When gold on the aluminum site (AuAl) in AlN (aluminium nitride) (charge 0, spin 1, about C1 symmetry, nucleus: N with 3 Al at 1.87 to 1.88 Å and 1 Au at 2.17 Å, 2.17 Å from the atom with the most spin) is calculated with PBEsol on HSE06 geometries, the ¹⁴N isotropic hyperfine coupling constant is 8.99 MHz, the ¹⁴N anisotropic hyperfine constant b (A∥ = a + 2b) is 7.33 MHz, the e²Qq/h (¹⁴N) is 3.48 MHz and the integrated spin magnetization in the atom's Voronoi volume is 0.325 electrons.
We ran PBEsol on HSE06 geometries on the silicon–silicon complex (SiB–SiB) in BN (boron nitride) in F-43m (charge +1, spin 1/2, about C2v symmetry, nucleus: N with 3 B at 1.57 Å and 1 Si at 1.73 Å, 1.73 Å from the atom with the most spin, mean of 2 alike) and found that its ¹⁴N isotropic hyperfine coupling constant is 14.8 MHz, its ¹⁴N anisotropic hyperfine constant b (A∥ = a + 2b) is 0.32 MHz, its e²Qq/h (¹⁴N) is -0.69 MHz and its integrated spin magnetization in the atom's Voronoi volume is 0.008 electrons.